Simulation summary

Q: What does DFT (LDA) give for Co1 Ge2 Hf1 (P4/nmm, No. 129) ((110)-plane biaxial strain: +3%)?
A: The calculated energy band gap is 0.00 eV.